DFT results

RaCr2O6 in C2/m | r2SCAN+U | volume per atom: 15.5 A^3/atom
Cu2SiSe3 in Cc | Boltzmann equation in r2SCAN | κph anisotropy ratio (max/min, 300 K, r2SCAN-BTE): 1.25 | lowest principal lattice thermal conductivity at 300 K from the phonon Boltzmann equation with r2SCAN force constants: 3.07 W/(m K) | average phonon linewidth-to-frequency ratio at 300 K from the Boltzmann transport equation with r2SCAN: 3.69 % | average lattice thermal conductivity at 300 K from the Boltzmann transport equation with r2SCAN: 3.46 W/(m K)